formula	symmetry	system	functional	remark	result
cubic niobium carbide (NbC)	Fm-3m, No. 225	cleavage on the (100) plane, niobium and carbon in the top layer of each fracture surface, split between planes spaced 2.24 Å apart	r²SCAN	-	traction at a rigid opening displacement of 1.05 Å 17.2 GPa; traction at a rigid opening displacement of 1.4 Å 10.4 GPa; traction at a rigid opening displacement of 1.9 Å 5.12 GPa; traction at a rigid opening displacement of 2.6 Å 2.20 GPa; traction at a rigid opening displacement of 3.6 Å 0.71 GPa
Cu	Fm-3m	cleavage through a sheet of Sb on Cu sites in the (100) plane, 3.92 Sb per nm² or 1 per 4 primitive cells of the plane, neutral cell, cut between atomic planes 1.79 Å apart	r²SCAN	-	traction at a rigid opening displacement of 2.2 Å 3.29 GPa
MoSi2	I4/mmm	cleavage on the (100) plane, C11b structure, cut between atomic planes 1.60 Å apart, with Mo and Si outermost on both sides	r²SCAN	-	traction at a rigid opening displacement of 1.4 Å 19.2 GPa; traction at a rigid opening displacement of 1.9 Å 10.0 GPa; traction at a rigid opening displacement of 2.6 Å 4.28 GPa; traction at a rigid opening displacement of 3.6 Å 1.28 GPa
Ru	P63/mmc	cleavage on the (11-20) plane, cut between atomic planes 1.35 Å apart	r²SCAN	r2SCAN probably overstates the clean faces' magnetism	traction at a rigid opening displacement of 0.15 Å 24.2 GPa; traction at a rigid opening displacement of 0.3 Å 37.3 GPa; traction at a rigid opening displacement of 0.45 Å 43.4 GPa; traction at a rigid opening displacement of 0.6 Å 45.2 GPa; traction at a rigid opening displacement of 0.8 Å 43.8 GPa; traction at a rigid opening displacement of 1.05 Å 38.8 GPa
hexagonal silicon nitride (Si3N4)	P6_3/m, No. 176	cleavage on the (10-11) plane, β-Si3N4-type structure, cut between atomic planes 0.26 Å apart, with N outermost on both sides	r²SCAN	-	traction at a rigid opening displacement of 0.15 Å 39.8 GPa; traction at a rigid opening displacement of 0.3 Å 57.4 GPa; traction at a rigid opening displacement of 0.45 Å 62.7 GPa; traction at a rigid opening displacement of 0.6 Å 61.2 GPa; traction at a rigid opening displacement of 0.8 Å 54.2 GPa; traction at a rigid opening displacement of 1.05 Å 42.9 GPa
hexagonal cobalt (Co)	P6_3/mmc, No. 194	cleavage through a sheet of Re on Co sites in the (0001) plane, 4.78 Re atoms/nm² (1 per 4 primitive surface cells), charge-neutral supercell, cleaved between atomic layers 1.98 Å apart	PBEsol	-	traction at a rigid opening displacement of 0.25 Å 30.6 GPa; traction at a rigid opening displacement of 0.45 Å 37.7 GPa; traction at a rigid opening displacement of 0.54 Å 38.4 GPa; traction at a rigid opening displacement of 0.65 Å 37.5 GPa; traction at a rigid opening displacement of 0.9 Å 32.3 GPa; traction at a rigid opening displacement of 1.4 Å 19.0 GPa
hexagonal aluminum nitride (AlN)	P6_3mc, No. 186	cleavage through a sheet of interstitial H in the (10-10) plane, wurtzite, 6.47 H atoms/nm² (1 per primitive surface cell), charge-neutral supercell, cleaved across an interlayer spacing of 1.79 Å, both faces terminated by Al and N	r²SCAN	-	traction at a rigid opening displacement of 0.25 Å 33.2 GPa; traction at a rigid opening displacement of 0.45 Å 38.1 GPa; traction at a rigid opening displacement of 0.65 Å 35.4 GPa; traction at a rigid opening displacement of 0.9 Å 28.5 GPa; traction at a rigid opening displacement of 1.4 Å 14.8 GPa; traction at a rigid opening displacement of 2.2 Å 4.37 GPa
AuAl2	Fm-3m	cleavage on the (111) plane, fluorite-type structure, cut between atomic planes 1.73 Å apart, with Al outermost on both sides	r²SCAN	-	traction at a rigid opening displacement of 0.15 Å 10.4 GPa; traction at a rigid opening displacement of 0.3 Å 15.5 GPa; traction at a rigid opening displacement of 0.45 Å 17.4 GPa; traction at a rigid opening displacement of 0.49 Å 17.5 GPa; traction at a rigid opening displacement of 0.6 Å 17.1 GPa; traction at a rigid opening displacement of 0.8 Å 15.7 GPa
cubic nickel monoaluminide (NiAl)	Pm-3m, No. 221	cleavage on the (211) plane, nickel and aluminum in the top layer of each fracture surface, split between planes spaced 1.17 Å apart	r²SCAN	-	traction at a rigid opening displacement of 1.4 Å 17.4 GPa; traction at a rigid opening displacement of 1.9 Å 10.2 GPa; traction at a rigid opening displacement of 2.6 Å 4.59 GPa; traction at a rigid opening displacement of 3.6 Å 1.24 GPa
tetragonal tungsten disilicide (WSi2)	I4/mmm, No. 139	cleavage on the (112) plane, C11b phase, cleavage between adjacent Si layers, interlayer spacing 0.67 Å	r²SCAN	-	traction at a rigid opening displacement of 1.05 Å 36.4 GPa; traction at a rigid opening displacement of 1.4 Å 20.4 GPa; traction at a rigid opening displacement of 1.9 Å 7.16 GPa; traction at a rigid opening displacement of 2.6 Å 2.35 GPa; traction at a rigid opening displacement of 3.6 Å 0.76 GPa
cubic aluminum (Al)	Fm-3m, No. 225	cleavage on the (211) plane, cleaved between atomic layers spaced 0.81 Å apart	r²SCAN	-	traction at a rigid opening displacement of 0.15 Å 7.75 GPa; traction at a rigid opening displacement of 0.3 Å 12.0 GPa; traction at a rigid opening displacement of 0.45 Å 13.9 GPa; traction at a rigid opening displacement of 0.54 Å 14.2 GPa; traction at a rigid opening displacement of 0.6 Å 14.1 GPa; traction at a rigid opening displacement of 0.8 Å 12.8 GPa
Si	Fd-3m	cleavage through a sheet of C on Si sites in the (111) plane, 1.95 C per nm² or 1 per 4 primitive cells of the plane, neutral cell, cut between atomic planes 2.36 Å apart	r²SCAN	-	traction at a rigid opening displacement of 0.25 Å 18.7 GPa; traction at a rigid opening displacement of 0.45 Å 23.1 GPa; traction at a rigid opening displacement of 0.56 Å 23.6 GPa; traction at a rigid opening displacement of 0.65 Å 23.4 GPa; traction at a rigid opening displacement of 0.9 Å 21.2 GPa; traction at a rigid opening displacement of 1.4 Å 12.8 GPa
monoclinic gallium oxide (Ga2O3)	C2/m, No. 12	cleavage on the (-111) plane, β-Ga2O3 structure, b < c < a, β = 104°, cleaved between atomic layers 0.30 Å apart, both surfaces O-terminated	r²SCAN	-	traction at a rigid opening displacement of 1.4 Å 13.2 GPa; traction at a rigid opening displacement of 1.9 Å 6.47 GPa; traction at a rigid opening displacement of 2.6 Å 2.39 GPa; traction at a rigid opening displacement of 3.6 Å 0.67 GPa
cubic titanium carbide (TiC)	Fm-3m, No. 225	cleavage on the (111) plane, cleaved between atomic layers 1.25 Å apart, one surface C-terminated and the other Ti-terminated	r²SCAN	r2SCAN probably overstates the clean faces' magnetism	traction at a rigid opening displacement of 0.15 Å 35.8 GPa; traction at a rigid opening displacement of 0.3 Å 60.0 GPa; traction at a rigid opening displacement of 0.45 Å 73.9 GPa; traction at a rigid opening displacement of 0.6 Å 79.7 GPa; traction at a rigid opening displacement of 0.69 Å 80.5 GPa; traction at a rigid opening displacement of 0.8 Å 79.2 GPa
cubic silver (Ag)	Fm-3m, No. 225	cleavage through a sheet of Cu on Ag sites in the (111) plane, 3.42 Cu atoms/nm² (1 per 4 primitive surface cells), charge-neutral supercell, cleaved between atomic layers 2.37 Å apart	r²SCAN	-	traction at a rigid opening displacement of 2.2 Å 2.82 GPa
hexagonal zinc oxide (ZnO)	P6_3mc, No. 186	cleavage on the (10-10) plane, WZ, layer spacing at cut 1.87 Å, both faces Zn–O terminated	r²SCAN	-	traction at a rigid opening displacement of 0.15 Å 16.3 GPa; traction at a rigid opening displacement of 0.3 Å 22.3 GPa; traction at a rigid opening displacement of 0.45 Å 23.3 GPa; traction at a rigid opening displacement of 0.6 Å 21.9 GPa; traction at a rigid opening displacement of 0.8 Å 18.6 GPa; traction at a rigid opening displacement of 1.05 Å 13.7 GPa
cubic strontium titanate (SrTiO3)	Pm-3m, No. 221	cleavage on the (100) plane, cubic perovskite structure, cut between atomic planes 1.95 Å apart, with Sr and O outermost on one side and Ti and O on the other	r²SCAN	in r2SCAN the structure is unstable, or nearly so, even before it's strained	traction at a rigid opening displacement of 0.15 Å 14.1 GPa; traction at a rigid opening displacement of 0.3 Å 19.8 GPa; traction at a rigid opening displacement of 0.45 Å 21.0 GPa; traction at a rigid opening displacement of 0.6 Å 20.1 GPa; traction at a rigid opening displacement of 0.8 Å 17.3 GPa; traction at a rigid opening displacement of 1.05 Å 13.4 GPa
IrAl	Pm-3m	cleavage on the (110) plane, cut between atomic planes 2.12 Å apart, with Ir and Al outermost on both sides	r²SCAN	-	traction at a rigid opening displacement of 0.15 Å 20.6 GPa; traction at a rigid opening displacement of 0.3 Å 30.3 GPa; traction at a rigid opening displacement of 0.45 Å 33.1 GPa; traction at a rigid opening displacement of 0.6 Å 32.4 GPa; traction at a rigid opening displacement of 0.8 Å 28.4 GPa; traction at a rigid opening displacement of 1.05 Å 22.2 GPa
cubic titanium nitride (TiN)	Fm-3m, No. 225	cleavage on the (211) plane, titanium and nitrogen in the top layer of each fracture surface, split between planes spaced 0.86 Å apart	r²SCAN	r2SCAN probably overstates the clean faces' magnetism	traction at a rigid opening displacement of 0.15 Å 28.1 GPa; traction at a rigid opening displacement of 0.3 Å 44.5 GPa; traction at a rigid opening displacement of 0.45 Å 52.3 GPa; traction at a rigid opening displacement of 0.6 Å 54.0 GPa; traction at a rigid opening displacement of 0.8 Å 50.6 GPa; traction at a rigid opening displacement of 1.05 Å 42.0 GPa
tetragonal niobium trialuminide (NbAl3)	I4/mmm, No. 139	cleavage on the (110) plane, D022 structure, cut between atomic planes 1.35 Å apart, with Al outermost on one side and Nb and Al on the other	r²SCAN	r2SCAN probably overstates the clean faces' magnetism	traction at a rigid opening displacement of 0.15 Å 16.0 GPa; traction at a rigid opening displacement of 0.3 Å 25.5 GPa; traction at a rigid opening displacement of 0.45 Å 30.3 GPa; traction at a rigid opening displacement of 0.6 Å 32.0 GPa; traction at a rigid opening displacement of 0.65 Å 32.1 GPa; traction at a rigid opening displacement of 0.8 Å 31.2 GPa
InAs	F-43m	cleavage on the (110) plane, cut between atomic planes 2.16 Å apart, with In and As outermost on both sides	r²SCAN	-	traction at a rigid opening displacement of 1.05 Å 10.5 GPa; traction at a rigid opening displacement of 1.4 Å 7.64 GPa; traction at a rigid opening displacement of 1.9 Å 4.20 GPa; traction at a rigid opening displacement of 2.6 Å 1.52 GPa; traction at a rigid opening displacement of 3.6 Å 0.38 GPa
cubic molybdenum (Mo)	Im-3m, No. 229	cleavage through a sheet of interstitial H in the (100) plane, 10.07 H atoms/nm² (1 per primitive in-plane cell), charge-neutral supercell, cleaved between atomic layers 1.58 Å apart	r²SCAN	r2SCAN probably overstates the clean faces' magnetism	traction at a rigid opening displacement of 0.25 Å 25.9 GPa; traction at a rigid opening displacement of 0.45 Å 33.6 GPa; traction at a rigid opening displacement of 0.65 Å 35.0 GPa; traction at a rigid opening displacement of 0.9 Å 32.8 GPa; traction at a rigid opening displacement of 1.4 Å 23.7 GPa; traction at a rigid opening displacement of 2.2 Å 10.7 GPa
monoclinic hafnium oxide (HfO2)	P2_1/c, No. 14	cleavage on the (-111) plane, monoclinic baddeleyite phase, a < b < c, β = 100°, cleaved between atomic layers 0.67 Å apart, both surfaces O-terminated	r²SCAN	-	traction at a rigid opening displacement of 1.05 Å 15.7 GPa; traction at a rigid opening displacement of 1.4 Å 9.72 GPa; traction at a rigid opening displacement of 1.9 Å 4.78 GPa; traction at a rigid opening displacement of 2.6 Å 1.83 GPa; traction at a rigid opening displacement of 3.6 Å 0.51 GPa
MgO	Fm-3m	cleavage on the (100) plane, cut between atomic planes 2.10 Å apart, with Mg and O outermost on both sides	r²SCAN	-	traction at a rigid opening displacement of 1.05 Å 10.4 GPa; traction at a rigid opening displacement of 1.4 Å 5.94 GPa; traction at a rigid opening displacement of 1.9 Å 2.82 GPa; traction at a rigid opening displacement of 2.6 Å 0.98 GPa; traction at a rigid opening displacement of 3.6 Å 0.19 GPa
cubic niobium (Nb)	Im-3m, No. 229	cleavage on the (110) plane, cleaved between atomic layers spaced 2.34 Å apart	r²SCAN	-	traction at a rigid opening displacement of 1.4 Å 18.8 GPa; traction at a rigid opening displacement of 1.9 Å 11.9 GPa; traction at a rigid opening displacement of 2.6 Å 5.32 GPa; traction at a rigid opening displacement of 3.6 Å 1.50 GPa
cubic rhodium (Rh)	Fm-3m, No. 225	cleavage through a sheet of Li on Rh sites in the (111) plane, 4.0 Li atoms/nm² (1 per 4 primitive surface cells), charge-neutral supercell, cleaved between atomic layers 2.19 Å apart	r²SCAN	-	traction at a rigid opening displacement of 2.2 Å 5.11 GPa
cubic cadmium telluride (CdTe)	F-43m, No. 216	cleavage on the (111) plane, cleaved between atomic layers 2.84 Å apart, one surface Cd-terminated and the other Te-terminated	r²SCAN	-	traction at a rigid opening displacement of 1.05 Å 7.04 GPa; traction at a rigid opening displacement of 1.4 Å 5.66 GPa; traction at a rigid opening displacement of 1.9 Å 3.70 GPa; traction at a rigid opening displacement of 2.6 Å 1.73 GPa; traction at a rigid opening displacement of 3.6 Å 0.64 GPa
cubic iron (Fe)	Im-3m, No. 229	cleavage through a sheet of Ge on Fe sites in the (110) plane, 4.55 Ge atoms/nm² (1 per 4 primitive surface cells), charge-neutral supercell, cleaved between atomic layers 1.97 Å apart	PBEsol	-	traction at a rigid opening displacement of 2.2 Å 6.03 GPa
hexagonal tantalum nitride (TaN)	P-6m2, No. 187	cleavage on the (10-10) plane, WC-type, cleaved between atomic layers 1.70 Å apart to give N- and Ta-terminated surfaces	r²SCAN	-	traction at a rigid opening displacement of 0.15 Å 36.0 GPa; traction at a rigid opening displacement of 0.3 Å 55.0 GPa; traction at a rigid opening displacement of 0.45 Å 62.3 GPa; traction at a rigid opening displacement of 0.51 Å 62.8 GPa; traction at a rigid opening displacement of 0.6 Å 61.9 GPa; traction at a rigid opening displacement of 0.8 Å 55.6 GPa